When interstitial Zn in GaAlSb2 (P-4m2) (an ordered alloy, with the pure elements as reservoirs) is calculated with HSE06 hybrid DFT (remark: a lower state may be missing; not checked against measurements), the defect formation energy at mid-gap is 1.43 eV, the thermodynamically stable charge state at EF = E_VBM + Eg/2 is 1 e, the formation energy (charge +1, Fermi level at VBM) is 0.89 eV and the formation energy (charge 0, Fermi level at VBM) is 1.78 eV.